Computed values

Crystal	Symmetry	Case	Theory	WF [eV]
KYHf3CN4	P63mc	(21-30) surface	r2SCAN	2.79
HfTi2Nb4Mo	C2/m	(010) surface	r2SCAN	4.46
MoRe2B6	Cmcm	(310) surface plane	r2SCAN	4.58
ZnMn4FeN6	C2/m	(010) surface plane	r2SCAN	3.73
PdCdAs	F-43m	(100) surface plane	r2SCAN	4.46
SmNiH4	Cmcm	(111) surface plane, NM calculation	r2SCAN	3.60
Hf5BN4	I4/m	(001) surface plane	r2SCAN	2.60
NbS2	R-3m	(0001) surface plane	r2SCAN+rVV10	5.48
ZrW2N4	P-31m	(10-11) surface	r2SCAN	3.49
Ta3B4	Immm	(121) surface plane	r2SCAN	4.40
Y2Au6Cd	Immm	(211) surface plane	r2SCAN	3.87
Ba3N	P63/mcm	(21-30) surface	r2SCAN+rVV10	2.56
La2AlI3	P-3m1	(0001) surface	PBEsol	3.71
Tc5Si3	P6_3/mcm	(11-22) surface plane	r2SCAN	4.60
Lu3SiSe2	Immm	(130) surface plane	r2SCAN	3.07
Cu2ZnS6	Pnnm	(103) surface plane	r2SCAN+rVV10	5.23
epsilon-Ti2N	P42/mnm	(101) surface	r2SCAN	3.03
Pt2Al	Fm-3m	(100) surface plane	r2SCAN	4.72
Pt5SiSb	P4/mmm	(112) surface plane	r2SCAN	5.19
ordered Mg0.2Cd0.8Cu	P4/m	(310) surface plane	r2SCAN	4.36
Hf3Ti2Si3B	P6_3/mcm	(10-10) surface plane	r2SCAN	4.74
ScWB4	P2/m	(016) surface plane	r2SCAN	4.48
Sc4Rh3Ir	I4/mmm	(104) surface plane	r2SCAN	3.43
W3Ge	Pm-3n	(110) surface plane	r2SCAN	4.58
NiAs-type TiSe	-	(21-30) surface plane	r2SCAN+D4	3.87
Be2Si	Fm-3m	(110) surface	r2SCAN	4.49
Pt6Si5	P2_1/m	(20-1) surface plane	r2SCAN	4.93
ScAgSn	F-43m	(110) surface plane	r2SCAN	4.13
Li2Zr3N4	R-3m	(0001) surface plane	r2SCAN	2.44
ordered IrGe0.5Si0.5P	Pm	(010) surface plane	r2SCAN	4.89
KAu11Ga20	P-3m1	(0001) surface plane	r2SCAN+rVV10	1.61
Mg2IrSn	P6_3/mmc	(0001) surface plane	r2SCAN	3.08